First-principles data

With r2SCAN, we obtain for a substitutional Cl impurity at the Br site (Cl_Br) (5-fold site) in Li2MnBr4 (Cmmm, no. 65) (1-in-16 replacement) a net spin moment of the cell of 20 μB and a largest spin moment on one atom of 4.608 μB.